Calculated properties

compound & space group & system & theory & remark & initial-state B 1s binding-energy shift from the perfect crystal (one atom 3.8 Å from the defect's centre, the higher in value of 2 sorts there) [eV] \\
\hline
h-BN & P6$_{3}$/mmc, hexagonal & complex formed by N on the B site and a substitutional Be impurity at the B site, expt. lattice, Q = +1 & r2SCAN meta-GGA & such values missed their lab check, which had only other elements & 1.84 \\